Simulation summary

1. tin substituting for gallium together with added fluorine near the amorphous Al2O3/amorphous InGaZnO4 interface, 2.5 angstroms inside the InGaZnO4 (amorphous) from interface 1: r2SCAN (remark: one site in one model; shallow levels aren't counted; includes a wider rearrangement of the stack) charge state stable throughout the band gap of amorphous InGaZnO4 0.00 e
2. H interstitial near the amorphous SiO2/amorphous InGaZnO4 interface, 4.0 Å inside a-InGaZnO4 from interface 2, coordinated by 1 O (q = +1) or 1 Ga (q = -1): HSE06 (remark: one site in one model; shallow levels aren't counted; its depth differs with its charge) charge state stable throughout the band gap of amorphous InGaZnO4 1 e